Computed values

Formula	Symmetry	Case	Functional	Mean isomer shift against α-iron [mm/s]
C12H13Fe2NO6S2	P-1	57Fe Mössbauer parameters	r2SCAN+rVV10	-0.21
TiFe3Si2	P-3m1	57Fe Mössbauer parameters	r2SCAN meta-GGA	0.14
Fe3Pu(BO3)4	C2	57Fe Mössbauer parameters	r2SCAN meta-GGA	0.54
C11H6Fe3N2O8S2	P-1	57Fe Mössbauer parameters	r2SCAN+rVV10	-0.20
W2Fe3Al2	R3m	57Fe Mössbauer parameters	r2SCAN meta-GGA	-0.18
C11H6As2Fe3O9	Cmc21	57Fe Mössbauer parameters	r2SCAN+rVV10	-0.22